First-principles data

* LaHg2 [P6/mmm, #191]: DFT (r2SCAN) shear modulus 25.0 GPa, Young's modulus 65.5 GPa, Poisson ratio 0.31, density 11.3 g/cm³, hydrostatic bulk modulus 51.3 GPa, universal anisotropy index 1.2
* Y2Ni3AuSn4 [P-4m2, #115]: DFT (r2SCAN) interband ε2 (0.5 eV) 34, interband ε2 (0.75 eV) 34, interband ε2 (1 eV) 26, interband ε2 (1.25 eV) 17, interband ε2 (1.5 eV) 16, interband ε2 (2 eV) 14
* MoHS [P21/m, #11]: hybrid DFT (HSE06) calculated band gap 0.00 eV
* YRh2Ga [P4/mmm, #123]: DFT (r2SCAN) nearest neighbours (Rh–Ga) 2.78 Å, nearest neighbours (Y–Rh) 2.78 Å
* Y2V4Al3C3 [C2/c, #15]: DFT (r2SCAN) electrons per atom (filled shells, Y 4d) 2.2, electrons per atom (filled shells, V 3d) 3.8, band centre from the Fermi level (filled shells, V 3d) -2.32 eV, electrons per atom (filled shells, Al 3p) 2.4, band centre from the Fermi level (filled shells, Al 3p) -2.95 eV, electrons per atom (filled shells, C 2p) 3.3
* YICl [C2/m, #12]: r2SCAN+rVV10 nearest neighbours (Y–Cl) 2.77 Å, nearest neighbours (Y–I) 3.10 Å
* LaYMn2Si2 [P4mm, #99]: DFT (r2SCAN) field gradient Vzz (Mn) -0.27 ×10²¹ V/m², field gradient's asymmetry (Mn) 0.84, quadrupole coupling size (Mn) 2.16 MHz, highest NQR line (Mn) 0.587 MHz
* Li3Pu3SnS8 [R-3m, #166]: DFT (r2SCAN) states at Fermi level with spin-orbit coupling 0.27 per eV per atom
* Dy5Si3B [P63/mcm, #193]: DFT (r2SCAN) reflectance (450 nm) 44 %, reflectance (550 nm) 44 %, reflectance (633 nm) 46 %, reflectance (650 nm) 46 %
* CaZnAl [R-3m]: DFT (r2SCAN) nearest neighbours (Zn–Al) 2.70 Å, nearest neighbours (Al–Al) 2.81 Å, nearest neighbours (Ca–Zn) 3.14 Å, nearest neighbours (Ca–Al) 3.26 Å
* Ca5Y [P2/m, #10]: DFT (r2SCAN) states at the Fermi level per eV per atom of its element (Ca 3d) 0.54, states at the Fermi level per eV per atom of its element (Y 4d) 1.23
* Sc6Rh2In [Immm]: DFT (r2SCAN) resistivity times mean free path along worst axis 41.8 ×10⁻¹⁶ Ω m², spin polarisation of current -4 %